DFT results

Task: estimate the CCSD(T)//ωB97X-D3(BJ) result for the reaction of GaF₃ with HCl to form GaClF₂ and HF in the gas phase.
Answer: reaction enthalpy ΔH_r (298 K) -33.6 kJ mol⁻¹

Task: estimate the r2SCAN-D4//ωB97X-D3(BJ) result for the gas-phase ion-pair formation e⁻ + ZrCl4(py) → ZrCl4⁻ + pyridine⁺ + e⁻ (py: pyridine) (remark: not checked against measurements).
Answer: 0 K thermochemical threshold energy 8.24 eV

Task: estimate the ωB97X-D3(BJ) result for gaseous AlCl3(thf)⁺ (doublet, cation of: trichloro(tetrahydrofuran)aluminium).
Answer: maximum Hirshfeld spin population on a single Cl atom 0.50 and Hirshfeld spin population on the tetrahydrofuran ligand 0.00

Task: estimate the HSE06-D3(BJ)//r2SCAN+rVV10 result for the reaction O-H* + SiH2(NEt2)2 → O-SiH2(NEt2)* + HNEt2 (first ligand exchange) on Si(100)-(2×1), with one OH and one H on each dimer, and every OH on the same side of the row (1.18 nm² cell) (remark: not checked against measurements).
Answer: ΔE_ads before reaction (negative if bound) -0.90 eV, reaction energy from separated reactants to separated products -0.95 eV, reaction energy ΔE, separated reactants → separated products, at the most favorable site found -1.13 eV, reaction energy from separated reactants to adsorbed products, before desorption -1.45 eV and desorption energy E_des (gaseous product) 0.51 eV

Task: estimate the rev-vdW-DF2//r2SCAN+rVV10 result for the etch step (*O)SiF3 + HF(g) + HF(g) → *OH + HF(g) + SiF4(g) (HF breaking the last Si-O back bond, with a second HF as the proton's relay; once the site has reacted with 1 HF) on a-SiO₂ with 4.1 F atoms/nm² (Si site, reactant r(Si-F) = 1.56, 1.57, 1.57 Å and r(Si-O) = 1.61 Å, rupture of the 1.61 Å bond, A_cell = 1.45 nm²) (remark: not checked against measurements; one patch of a glass that a learned potential made; one site of one small amorphous model; the surface is metastable, as it has a lower form).
Answer: total adsorption energy of the two co-adsorbed reactants (negative for exothermic adsorption) -0.62 eV, reaction energy from separated reactants to separated products -0.24 eV, reaction energy ΔE at the most favourable site found (isolated reactants to isolated products) -0.30 eV, reaction energy from separated reactants to adsorbed products -0.83 eV and combined desorption energy of the two volatile products 0.59 eV

Q: What does transition-state theory on rev-vdW-DF2//r2SCAN+rVV10 give for the reaction Ru(tmm)(CO)3 → Ru(tmm)(CO)2* + CO (Ru(tmm)(CO)3 = tricarbonyl(trimethylenemethane)ruthenium) at a full inhibitor layer of benzotriazole (bound by benzotriazole + NH2* → C6H4N3* + NH3; 3.4 per nm²), less one molecule per cell, on amorphous Si3N4 with 4.3 NH2 and 4.3 NH per nm² (1.16 nm² cell, gas at 10 Pa) (remark: not checked against measurements; an unconfirmed saddle; its edge-sharing tetrahedra may be unusually reactive; one patch of a glass that a learned potential made; the slab has a lower form; with estimated vibrations)?
A: The Arrhenius activation energy for reaction from the adsorbed state (250 °C) is 1.91 eV, the base-10 logarithm of the unimolecular rate constant from the adsorbed state in s⁻¹ at 250 °C is -5.0, the log10(k_rev/s⁻¹) at 250 °C is 6.2 and the log10 of the reaction probability at 250 °C is -17.8.

Task: estimate the r2SCAN+rVV10 result for the reaction Al-O + H2 → Al-H + H-O of one molecule with one Al-O bond in amorphous Al2O3 (at one 1.79 Å bond picked as typical, with the attacked Al bonded to 5 O, and the leaving O to 3 Al at angles of 121° and 129° to the bond) (remark: a learned potential made the glass; rough, as the saddle's unstable mode wasn't resolved; the attacked bond doesn't fully break; a higher saddle may lie on the way).
Answer: ZPE correction to the TS energy (relative to the gas-phase molecule and the empty glass) 0.24 eV

Task: estimate the RPBE ΔSCF on r2SCAN+rVV10 geometries result for a surface Ru atom (bonded to 9 Ru, and to Cl and Mo of the adsorbate; 0.1 Å above the adsorbate-free surface's top heavy atom) beside reacted MoOCl4 (split into ClMoO (on Ru) and 3 × Cl (on Ru)) on uncovered (0001) face of ruthenium (surface concentration Γ = 0.99 nm⁻²) (remark: its lab check passed, but had no case like this; other products may be lower).
Answer: E_B(Ru 3d5/2) (E_F = 0, calibrated to one experimental line) 279.91 eV and E_B(Ru 3d5/2) − E_B(substrate Ru 3d5/2) -0.08 eV

Q: What does GGA-PBEsol give for atomic chlorine adsorbed on the (111) surface of Cu (Fm3̄m) (stepped (332) slab, no reconstruction, step type: B (close-packed, triangular microfacet), terrace width: 11.7 Å, coverage: 1 Cl per 7.6 Å of step, site: step, bonded neighbors: 2 edge Cu) (remark: converged only to about 0.04 eV)?
A: The change in work function (Φ − Φ_clean) is 0.42 eV.

Task: estimate the B2GP-PLYP-D3(BJ)//ωB97X-D3(BJ) result for the gas-phase dissociative electron attachment e⁻ + MoCl4(OtBu) → MoCl4⁻ + OtBu (remark: not checked against measurements).
Answer: 0 K thermochemical threshold energy 0.16 eV

Task: estimate the transition-state theory on HSE06-D3(BJ)//r2SCAN+rVV10 result for the reaction [C6H13S]* + Hf(NMe2)4 → NMe2* + [C6H13S]Hf(NMe2)3 (Hf(NMe2)4 = tetrakis(dimethylamido)hafnium) at a full inhibitor layer of hexanethiol (bound by HexSH + OH* → C6H13S* + H2O; 4.2 per nm²) on non-crystalline HfO₂ with 6.7 surface OH groups per square nanometer (cell footprint 1.19 nm², gas pressure set to 10 Pa) (remark: not checked against measurements; from a constrained structure, not a true saddle; one patch of a glass that a learned potential made; the constraint may raise the top; the products lie above the transition state; with estimated vibrations).
Answer: base-10 logarithm of the unimolecular rate constant from the adsorbed state in s⁻¹ at 250 °C -13.5

Task: estimate the r2SCAN + Landauer transport result for the Os₂Al₃-type Ru₂Al₃(110)/3.2 O atoms per nm²/Os₂Al₃-type Ru₂Al₃(110) junction (stack given from the bottom upwards, close-packed rows aligned) (remark: this method missed its lab check on sharp joins of pure metals; an idealized interface).
Answer: resistance-area product 1.06 fΩ m², mean probability of electron backscattering at the interface 35.4 % and ballistic Landauer conductance per unit area 0.3321 ×10¹⁵ S/m²

Q: What does B2GP-PLYP-D3(BJ)//ωB97X-D3(BJ) give for gaseous Hf(SH)3 (name: tris(sulfanyl)hafnium) (remark: not checked against measurements)?
A: The vertical ionisation energy (VIE) is 7.27 eV, the adiabatic ionisation potential (AIP) is 6.89 eV, the VEA is 1.17 eV, the EA (adiabatic, to the rearranged anion) is 3.61 eV and the vertical detachment energy of the rearranged anion is 4.52 eV.

Task: estimate the r2SCAN + T-matrix and Boltzmann transport result for H at an interstitial site (Hᵢ) in w-InN (charge +1, defect conc. 1E20 cm-3, w/o free-carrier scattering) (remark: this method missed its lab check on dopants that give free carriers; the defect's scattering is probably a little low; rough, as an atom is too loosely held to be harmonic).
Answer: average defect scattering rate of 0.5 THz phonons from the force-constant difference alone 0.014 ns⁻¹, average defect scattering rate of 1 THz phonons from the force-constant difference alone 0.27 ns⁻¹, average defect scattering rate of 1.5 THz phonons from the force-constant difference alone 2.3 ns⁻¹, average defect scattering rate of 2 THz phonons from the force-constant difference alone 21 ns⁻¹, average defect scattering rate of 3 THz phonons from the force-constant difference alone 42 ns⁻¹ and average defect scattering rate of 4 THz phonons from the force-constant difference alone 30 ns⁻¹

Task: estimate the r²SCAN result for slip by 1/2[11̄0] on the (111) plane in GaAs (F4̄3m) (slip between the closely spaced atomic planes (glide set)).
Answer: Burgers vector magnitude of the slip 4.008 Å

Q: What does RPBE on r2SCAN geometries give for diffusion of interstitial Al in Ti₂N (P4₂/mnm) (remark: not checked against measurements)?
A: The E_m along [001] is 0.10 eV, the activation energy for migration in three dimensions is 2.10 eV and the solution energy at the highest saddle point, relative to bulk Al is 4.58 eV.

Q: What does r2SCAN+rVV10 give for Al(111) slab, initially bare, with Cl surface coverage of 10.9 atoms per square nanometre (surface unit cell of 0.83 nm²) (remark: a rebuilt layer, which a real surface needn't reach; from a provisional projection)?
A: The mean ICOHP per Cl-Al bond, added Cl with 1 Al neighbors is -7.07 eV and the avg. Cl-Al bond order from ICOBI, added Cl on 1 Al is 0.88.

Task: estimate the ωB97M-V//ωB97X-D3(BJ) result for gaseous ZrCl3(OAc) (name: (acetato)trichlorozirconium).
Answer: Zr-centred 4d character of the orbital holding the additional electron in the structurally relaxed anion 73 %, Cl-centred 3p character of the orbital holding the additional electron in the structurally relaxed anion 9 %, Zr-centred 5s character of the orbital holding the additional electron in the structurally relaxed anion 6 %, C-centred 2p character of the orbital holding the additional electron in the structurally relaxed anion 4 %, fraction of the excess-electron orbital not spanned by the occupied free-atom shells at the anion equilibrium geometry 8 % and √⟨r²⟩ of the excess-electron orbital at the anion's equilibrium structure 1.7 Å

Task: estimate the PBEsol ΔSCF on r2SCAN+rVV10 geometries result for a surface Zn atom (bonded to 3 O, and to S of the adsorbate; 1.5 Å below the adsorbate-free surface's top heavy atom; one of 2 alike) beside reacted H2S (split into SH (on Zn) and H (on O)) on pristine surface of amorphous InGaZnO₄ (surface concentration Γ = 0.86 nm⁻²) (remark: its lab check passed, but had no case like this; one small patch, and a learned potential made the glass; its calibration, in a metal, may not carry over; other products may be lower).
Answer: binding energy E_b of the zinc 2p3/2 level with respect to the vacuum level of the surface without adsorbates (calibrated to one measured line) 1027.31 eV

Q: What does r2SCAN+rVV10 give for a 4-atom titanium nucleus on the surface of monolayer MoS₂ (before reaction with the surface) (remark: this method missed its lab check; rests on an intact structure that is metastable against reacting with the surface)?
A: The energy of the heaped or upright form less the flat-lying form is 0.29 eV.

Q: What does r²SCAN give for an O atom (bonded to 3 Ga; 3.22 Å from the defect) at interstitial H (charge +1; as a hydroxyl; nearest metals Ga at 2.3 Å, Ga at 2.4 Å, Ga at 2.5 Å, Ga at 2.7 Å and Ga at 3.1 Å) in amorphous-phase Ga₂O₃ (remark: such values missed their lab check; a learned potential made the glass)?
A: The ¹⁷O quadrupolar coupling constant C_Q is 7.12 MHz and the η_Q is 0.19.

Q: What does r²SCAN give for interstitial H in 2H-WS2 (P63/mmc) (2H polytype, at the measured lattice, charge +1, D3h symmetry, local vibrational mode: the highest of 3, 2-fold degenerate)?
A: The ν_harm is 1584 cm⁻¹, the ω_harm (reduced displacement set for functional comparison) is 1590 cm⁻¹ and the harmonic vibrational frequency of the deuterated defect (H → D) is 1123 cm⁻¹.

Q: What does TASK give for oxygen vacancy near the interface of silicon (001) with HfO₂ (depth 2.7 Å in a-HfO₂ from interface 1, top Si(001) face/HfO₂, site bound to 3 Hf) (remark: one site in one model; a nearby site is lower; a lower state of another sort isn't counted; not converged with the cell's size; a lower structure may be missing; the same calculation in HSE06 missed its lab check)?
A: The spacing of the (q/q−1) and (q+1/q) charge transition levels, U_eff = ε(q/q−1) − ε(q+1/q), at q = +1 is -0.31 eV.

Q: What does r²SCAN give for bcc Mo bicrystal containing interstitial F at an asymmetric Σ75 boundary, (3 4̄ 0)∥(2 1̄1 10), misoriented by 52.2° (129 sites prescreened with a machine-learned potential, this one at rank 41 from the most stable, 0.67 solute atoms per square nanometre) (remark: it moved off that site as it relaxed)?
A: The minimum F–Mo separation is 2.09 Å, the fluorine solute charge by Bader partitioning is -0.81 e and the F solute Voronoi volume is 13.9 Å³.